First-principles data

Q: What does r2SCAN+rVV10 give for face-centered cubic gold(110) on top of monoclinic titanium trisulfide (001)?
A: The shortest interatomic distance across the interface is 2.52 angstrom and the interfacial dipole is 0.0845 eV.

Task: estimate the r2SCAN+rVV10 result for face-centered cubic gold(110) on top of tetragonal cadmium silicon arsenide (101).
Answer: shortest interatomic distance across the interface 2.32 angstrom and interfacial dipole 0.377 eV